First-principles data

r2SCAN gives Bi(CO$_3$)(OH) (space group Pna2$_1$) an atomic volume of 14 Å^3/atom. r2SCAN+rVV10 predicts that BaIn4I6 (space group I4/mmm) has an E$_f$ of -0.9 eV per atom. r2SCAN+rVV10 predicts that MgBeGeSe$_4$ (space group I-4) has a D$_{calc}$ of 4.25 g/cm^3, an energy above the convex hull of competing phases of 46 meV per atom and an atomization energy per atom of 3.72 eV per atom. r2SCAN gives Rb2LiAlF6 (space group P4/mmm) (remark: without LO-TO splitting) a highest-frequency Γ mode without LO–TO splitting of 603 cm^-1. a learned potential, quasi-harmonic to first order, on a structure that the potential relaxed and DFT didn't gives CuSc$_2$S$_4$ (copper scandium sulfide) (space group Fd-3m) a MLIP-predicted c-axis CTE at 300 K of 8.4 10⁻⁶/K. r2SCAN gives Ni$_3$Si$_7$ (nickel silicide) (space group Im-3m) an atomic volume of 13 Å^3/atom. r2SCAN predicts that SrRhBi$_3$ intermetallic (space group I4mm) has a D$_{calc}$ of 9.17 g/cm^3, an energy above the convex hull of competing phases of 147 meV per atom, an atomization energy per atom of 3.21 eV per atom and an electronic DOS g(E$_F$) of 0.70 per eV per atom. HSE06 gives BaPtCl$_6$ (barium platinum chloride) (space group R-3m) a computed energy gap of 2.7 eV.